DFT results

Cs3Ru2As3 in P21/m; r²SCAN+rVV10; electron occupation of the 4p subshell per arsenic atom 3.8; occupied As 4p band center relative to the Fermi level -3.13 eV
Ta4SiTe4 in Pbam; r²SCAN+rVV10; solar absorptance αs (opaque) 60 %; luminous transmittance T_lum for a 10 nm thin film 39 %; width of the energy range where the principal components of Re ε differ in sign 0.20 eV; mean imaginary dielectric constant ε₂ due to interband transitions at wavelengths of 800 to 2500 nm 7.4